optB88-vdW//rev-vdW-DF2 predicts that the reaction Ru(dmpd)2* + H* → Ru(dmpd)* + Hdmpd* on Ru(10-11) (Hdmpd: 2,4-dimethyl-1,3-pentadiene, dmpd: 2,4-dimethylpentadienyl) (remark: this method puts whole depositions too far uphill) has a reaction energy with each species adsorbed separately of -3.80 eV.
ωB97M-V//r2SCAN+rVV10 gives the reaction F* + RuO4 → RuO4F* (bound by one of its O in the place of that F) on amorphous SiO2 with 4.1 F per nm² (1.45 nm² cell) (remark: not checked against measurements; its electronic state is in doubt; one patch of a glass that a learned potential made; the product is barely a minimum; the slab has a lower form) a ΔEr for forming the adsorbed products from the non-interacting reactants of 1.16 eV.
rev-vdW-DF2 predicts that Ti(NH3)Cl2(a) → Ti(NH3)Cl(a) + Cl(a) on TiN(100)-N/Ti (remark: this method puts whole depositions too far uphill) has a reaction energy with each species adsorbed separately of 1.18 eV.
PBE0-D3(BJ) on r2SCAN+rVV10 geometries predicts that the reaction Ta-O + HF → Ta-F + H-O of one molecule with one Ta-O bond in a-Ta2O5 (lowest of all such bonds tested) (remark: the same calculation in r2SCAN+rVV10 missed its lab check on reaction energies; a learned potential made the glass; the search is unsure in glasses with a metal; the attacked bond doesn't fully break) has a ΔEr with respect to the isolated gas molecule and the empty glass host (exothermic if < 0) of -1.14 eV.
optB88-vdW//rev-vdW-DF2 gives *N2H4 + *Cl → *NH2NH + *HCl on W(110) (remark: not checked against measurements) a reaction energy with each species adsorbed separately of 1.01 eV.
r2SCAN+rVV10//rev-vdW-DF2 gives the Ir(CH2CHCH2)(CO)2* fragmentation step giving Ir(CH2CHCH2)(CO)* + CO* on an IrAl(110) slab with an Al/Ir mixed termination (remark: this method puts whole depositions too far uphill) a reaction energy with each species adsorbed separately of -0.53 eV.
r2SCAN+rVV10 predicts that the reaction P-O + H2 → P-H + H-O of one molecule with one P-O bond in borophosphosilicate glass (BPSG) with 3 B and 2 P atoms per 14 Si atoms (Si28B6P4O75 cell) (at one 1.58 Å bond between the attacked P (bonded to 4 O) and the leaving O (bonded to 1 P and 1 Si, bond angle 122°), selected for its low transition state) (remark: this method missed its lab check on reaction energies; the glass is a bond-switching model; includes a settling of the glass itself) has a ΔEr with respect to the isolated gas molecule and the empty glass host (exothermic if < 0) of 0.02 eV.
optB88-vdW//rev-vdW-DF2 predicts that Rh(CH2CHCH2)(CO)2* dissociation into Rh(CH2CHCH2)(CO)* and CO* on Rh(211) (remark: this method puts whole depositions too far uphill) has a reaction energy with each species adsorbed separately of -0.39 eV.
optB88-vdW//rev-vdW-DF2 gives the reaction W(CH3C(CH2)(CH3)N)((CH3)3CN)* → W((CH3)3CN)* + CH3C(CH2)(CH3)N* on Si-terminated tetragonal WSi2(112) (remark: this method puts whole depositions too far uphill) a reaction energy with each species adsorbed separately of 0.23 eV.
optB88-vdW//rev-vdW-DF2 gives the dissociation of CH3NCH2* into CH3NCH* and H* on the Si-terminated TiSi(210) surface (lattice parameters b < c < a) (remark: not checked against measurements) a reaction energy with each species adsorbed separately of 0.21 eV.
r2SCAN+rVV10 gives the reaction RuO4 → RuO3* + O* at a full inhibitor layer of HCOOH (bound by HCOOH → CHO2* + ½ H2; 6.7 per nm²) on clean (111) facet of Cu (1.48 nm² surface unit cell) (remark: not checked against measurements; a surface atom is drawn up, over an unknown barrier; the inhibitors move aside, over an unknown barrier) a ΔEr for forming the adsorbed products from the non-interacting reactants of -0.90 eV.
optB88-vdW//rev-vdW-DF2 predicts that splitting of chemisorbed CH3NH into adsorbed CH2NH and a hydrogen adatom on Si-terminated NiSi2(111) (remark: not checked against measurements) has a reaction energy with each species adsorbed separately of 0.62 eV.
rev-vdW-DF2//r2SCAN+rVV10 gives the reaction O-H* + SiMe2(NMe2)2 → O-SiMe2(NMe2)* + HNMe2 (SiMe2(NMe2)2 = bis(dimethylamino)dimethylsilane) on amorphous HfO2 with 6.7×10¹⁴ OH/cm² (1.19 nm² surface unit cell) (remark: not checked against measurements; one patch of a glass that a learned potential made; other bonds change too) a reaction energy from the separated reactants to the separated products of -0.75 eV and a ΔE_des (gaseous product) of 0.44 eV.
RPBE//rev-vdW-DF2 predicts that the reaction CC(O)CC(CF3)O* → CC(O)CC(CF2)O* + F* on Al-terminated θ-CuAl2(001) (remark: not checked against measurements; the surface itself rearranges) has a reaction energy with each species adsorbed separately of -1.12 eV.
rev-vdW-DF2//r2SCAN+rVV10 predicts that the reaction O-H* + RuO4 → O-RuO3(OH)* on (0001) surface of β-Si3N4 with 6.0 OH and 6.0 NH groups per square nanometre (1.50 nm² surface unit cell) (remark: not checked against measurements; the slab has a lower form) has an adsorbed-product state energy with respect to the isolated reactants (with annealing of the surface) of 0.63 eV.
RPBE//r2SCAN+rVV10 gives the reaction SiMe2(NMe2)2 → SiMe2(NMe2)* + NMe2* (SiMe2(NMe2)2 = bis(dimethylamino)dimethylsilane) on clean (110) facet of Mo (1.12 nm² surface unit cell) (remark: not checked against measurements) a ΔEr for forming the adsorbed products from the non-interacting reactants of 0.18 eV.